Within PBEsol, the neutral $\mathrm{V_{Si}}$ defect (site 1 of 2) in ordered Ge$_{0.25}$Si$_{0.75}$O$_2$ [Cmmm, no. 65] (24-atom host supercell, chemical potentials taken from the elemental phases) (remark: doubtful: it includes the strain energy of another functional's geometry) is found to have a formation energy E$_f$ of 14.04 eV.
Within PBE, the neutral $\mathrm{C_{Si}}$ defect in MoSiC$_2$ [P$\bar{4}$m2, no. 115] (+1% biaxial strain in the (001) plane of the ordered structure, 32-atom supercell, referenced to the pure elements) is found to have a formation energy E$_f$ of 2.42 eV.
The neutral $\mathrm{V_{O}}$ defect (next to 1 Mg and 3 Zn) in ordered Mg$_{0.25}$Zn$_{0.75}$O [Amm2, no. 38] (32-atom host supercell, chemical potentials taken from the elemental phases) was studied in SevenNet-l3i5 (machine-learned potential), where its formation energy E$_f$ equals 4.50 eV.
The neutral $\mathrm{V_{Hf}}$ defect (next to 1 C and 5 N) in Hf$_3$CN$_2$ [I4/mmm, no. 139] (30-atom host supercell, chemical potentials taken from the elemental phases) was studied in MACE-MPA-0 (machine-learned potential), where its formation energy E$_f$ equals 3.20 eV.
The neutral $\mathrm{O_{i}}$ defect in Cu$_3$Ge [P$\bar{6}$m2, no. 187] (supercell of 36 atoms, under copper-rich conditions) was studied in PBEsol (remark: doubtful), where its formation energy E$_f$ equals -0.76 eV.
Within PBE+D3(BJ), the neutral $\mathrm{As_{Nb}}$ defect in NbAs$_2$ [I4/mmm, no. 139] (supercell of 27 atoms, under niobium-rich conditions) is found to have a formation energy E$_f$ of 4.26 eV.
Within LDA, the neutral $\mathrm{V_{C}}$ defect in Nb$_3$C$_2$I [P$\bar{3}$m1, no. 164] (24-atom host supercell, chemical potentials taken from the elemental phases) (remark: doubtful: it includes the strain energy of another functional's geometry) is found to have a formation energy E$_f$ of 1.60 eV.
The neutral $\mathrm{V_{C}}$ defect in Nb$_2$CN [P$\bar{3}$m1, no. 164] (in-plane strain: +2% biaxial, plane: (0001), cell size: 36 atoms, μ$_i$ = μ$_i$(pure element)) was studied in PBEsol, where its formation energy E$_f$ equals 1.37 eV.
Within r2SCAN+rVV10, a neutral Mg vacancy in MgAg2Cd [Fm-3m] (32-atom cell, from the pure elements) (remark: doubtful: it includes the strain energy of another functional's geometry) is found to have a formation energy E$_f$ of 1.50 eV.
Within PET-OMat-S (machine-learned potential), the neutral $\mathrm{V_{Ge}}$ defect in AlNaGe [P4/nmm, no. 129] (24-atom host supercell, chemical potentials taken from the elemental phases) is found to have a formation energy E$_f$ of 1.59 eV.
Within PBE+D3, the neutral $\mathrm{V_{P}}$ defect (site 2 of 3) in Al$_6$P$_5$As [Pmm2, no. 25] (24-atom host supercell, chemical potentials taken from the elemental phases) (remark: doubtful: it includes the strain energy of another functional's geometry) is found to have a formation energy E$_f$ of 4.44 eV.
Within PBEsol, a neutral Cd vacancy in CdO [Fm-3m] (32-atom cell, Cd-rich) is found to have a formation energy E$_f$ of 3.85 eV.